Compound, Case, Method, Remark, Longitudinal force constant ΦL(Si–N) for the 3 N atoms nearest to Si [eV/Å²], Longitudinal force constant ΦL(Si–Al) for the 3 Al atoms nearest to Si [eV/Å²], Bond-stretching force constant k between Si and its 4th through 6th closest Al atoms [eV/Å²]
wurtzite aluminium nitride, "silicon interstitial, q = +2", HSE06 hybrid DFT, "rough, as a distortion around the defect is nearly unstable", 11.8, 8.8, 9.4